{"compound": "bond-breaking step RuO₄* → RuO₃* + O* on oxygen-precovered ruthenium (0001), 9.8 O nm⁻²", "system": "1.02 nm² cell", "method": "harmonic transition-state theory on r2SCAN+rVV10//rev-vdW-DF2", "remark": "the same calculation in rev-vdW-DF2 missed its lab check on clean surfaces' barriers; the saddle has no imaginary mode on a rigid slab; the layer rearranges into a higher form than its reference, and a lower one may exist", "log10 k_f(200 °C) in s⁻¹": 11.3, "log10 k_f(300 °C) in s⁻¹": 11.5, "log10 k_f(400 °C) in s⁻¹": 11.7, "log10 of the reverse reaction rate per site in s⁻¹ at unit coverages and 300 °C": 2.3, "log₁₀ of the reaction probability per gas-surface collision at 300 °C, without blocking by the layer": 0.0}